Calculated properties

Calculations on BP (F-43m) with Be on 6.25% of the B sites (2.7×10²¹ cm⁻³) (periodic array of neutral dopants, at the undoped r2SCAN lattice, no spin-orbit coupling) with LAK on r²SCAN geometries (remark: the same calculation in HSE06 missed its lab check) yield an optical m* for p-type carriers of 0.458 mₑ and a bare free-carrier plasmon energy of 2.84 eV.